Computed values

Crystal & Space group & Case & Method & Quadrupole coupling eQVzz/h of ¹¹⁵In [MHz] & Field-gradient asymmetry η & Net spin on the atom (in its Voronoi cell) [electrons] & Net s spin on the atom (in its PAW sphere) [electrons] & Net p spin on the atom (in its PAW sphere) [electrons] & Net d spin on the atom (in its PAW sphere) [electrons] \\
\hline
bixbyite In$_{2}$O$_{3}$ & #206 & nitrogen atom occupying an oxygen lattice site paired with a vacant indium site, charge 0, spin 1, on the In site with 6 O at a mean 2.19 Å, about C1 symmetry, nucleus: In with 5 O at 2.13 to 2.17 Å and 1 N at 2.50 Å, 2.5 Å from the atom with the most spin & HSE & 199 & 0.38 & 0.031 & 0.006 & 0.012 & 0.009 \\